Task: estimate the rev-vdW-DF2 result for ZrCl<sub>3</sub> (space group No. 193) (remark: has imaginary modes; open d shells are described poorly without a U).
Answer: shortest chlorine-zirconium distance 2.549 Å and shortest Zr-Zr interatomic distance 3.010 Å